Hf₄N₃O in Cmmm / DFT (PBEsol) / near-Fermi-level density of states (DOS, window half-width ≈ 0.2 eV) 0.346 states/eV per atom / shear modulus (VRH average) 128.4 GPa / Young's modulus E in the Hill approximation 331.0 GPa / Poisson's ratio (Voigt–Reuss–Hill average) 0.288 / polycrystalline longitudinal sound velocity 5.555 km/s / transverse elastic wave velocity in the polycrystal 3.030 km/s
AuBr in I4₁/amd / HSE06@PBE / calculated lowest direct band-gap energy E_dir 2.641 eV
ZnHg3S4 in R3m / hybrid DFT (HSE06) / calculated lowest direct band-gap energy E_dir 0.820 eV
Na₂MgCl₄ in Cmmm / BEEF-vdW / atomic volume 24.7 Å³/atom
GaAlAsSb in Pmc21, +1% biaxial strain in the (100) plane / DFT (PBEsol) / strain energy 2.041 meV/atom / average in-plane stress (σxx + σyy)/2 (tensile > 0) 1.264 GPa
Sr₂WO₅ in C2/c / hybrid DFT (HSE06) / lattice parameter along the a axis 11.38 angstrom / b-axis lattice constant 5.699 angstrom / cell length c 7.707 angstrom / mass density 6.200 g cm⁻³ / average nearest-neighbor distance 2.044 angstrom / ∠(a, c) of the conventional cell 109.7 degrees
HfNiSi in P4/nmm / DFT (r2SCAN) / mass density 10.03 g cm⁻³ / average nearest-neighbor distance 2.478 angstrom / lattice parameter along the a axis 3.730 angstrom / cell length c 6.315 angstrom / Ni-site bond length averaged over the 8 nearest neighbours 2.497 angstrom
Co₃Si in Fm3̄m / hybrid DFT (HSE06) (remark: without LO-TO splitting) / maximum zone-center phonon frequency (no LO-TO splitting) 316 cm⁻¹
NaGeO₆I in P312 / hybrid DFT (HSE06) (remark: doubtful) / hole eff. mass (directional harmonic avg.) 6.768 m0
Ir₂RhAl₃ in Cmmm, under biaxial strain of +1% in the (001) plane / PBEsol+DMFT / calculated band gap 0.00 eV
ZrSnTe in P4/nmm / OFR2 / ΔHf -0.78 eV/atom
Al₃AsSb₂ in I4̄m2, uniaxial strain ε = -1.5% along [001] / DFT (r2SCAN) (remark: without LO-TO splitting) / maximum zone-center phonon frequency (no LO-TO splitting) 357 cm⁻¹